Simulation summary

Formula, Case, Theory, Result
wurtzite AlN with Sc on 33.3% of the cation sites, "(0001) film at -3% biaxial strain, one quasi-random Al32Sc16N48 cell, lowest unconstrained path found for polarization reversal in 48 formula units", r²SCAN+rVV10, cell volume per cation at the saddle point 23.06 Å³; ratio of lattice constants c/a at the transition state 1.682; calculated bandgap energy (at the transition state) 3.45 eV
α-cristobalite SiO2(101) with 4.9 single silanols per nm², "recoil ejection of H from the surface, 1.63 nm² slab at 0 K, outermost H with 1 bond to substrate O, launched at 7.426 eV along the outward normal, single run", r²SCAN molecular dynamics, H restoring force (t = 1.46 fs) 4.04 eV/Å; H restoring force (t = 3.12 fs) 5.49 eV/Å; H restoring force (t = 5.22 fs) 3.44 eV/Å; H restoring force (t = 9.16 fs) 0.95 eV/Å; H restoring force (t = 14.97 fs) 0.19 eV/Å